DFT results

Task: estimate the PBE result for cubic perovskite LiTaO3.
Answer: a-axis lattice constant 3.960 Å, density 6.308 g cm⁻³ and mean NN distance 2.144 Å
Experiment gives LiTaO3 (trigonal (3m), R3c) a density of 7.46 g/cm³ (single crystal).

Task: estimate the PBE result for BaCaTi2O6 [P4mm] (remark: doubtful).
Answer: conduction-band effective mass 0.71 m_e